compound, space group, theory, G [GPa], E-modulus [GPa]
TiW4C5, R-3m, DFT-r2SCAN, 264, 641